[r2SCAN on HSE06 geometries] bixbyite diindium trioxide [Ia-3, cubic], indium-site germanium paired with indium-site magnesium (Ge_In–Mg_In), charge +1, spin 1/2, on the In site with 6 O at a mean 2.18 Å and the In site with 6 O at a mean 2.19 Å, about C1 symmetry, nucleus: In with 5 O at 2.09 to 2.19 Å, 2.6 Å from the atom with the most spin (remark: a lower, rearranged state exists): CQ(¹¹⁵In) = -129 MHz, spin density integrated over the atom's Voronoi cell = -0.004 electrons